Q: What does r2SCAN+rVV10 give for a hexagonal WC (11-20)/orthorhombic Ag3PS4 (010) junction (remark: this method failed a lab check: work of separation)?
A: The work of separation is 2.26 J/m².